Calculations on A-type scandia(11-20) (10.1 Å slab) with HSE06 yield a calculated direct band gap of 4.384 eV. In experiments on bulk Sc2O3 (Ia-3), the band gap is 5.7 eV.

Calculations on wurtzite zinc oxide(10-10) (space group P6_3mc, #186) (5.7 Å slab) with HSE06@PBE yield a calculated direct band gap of 2.959 eV. When bulk ZnO (P63mc) is measured, the band gap is 3.34 eV.

With PBEsol, we obtain for CsTlClI(110) (space group P4mm, #99) (14.1 Å slab) a calculated direct band gap of 3.059 eV.

With PBE+D3(BJ), we obtain for MgSn5O6 (space group Cm, #8) a calculated direct band gap of 1.296 eV.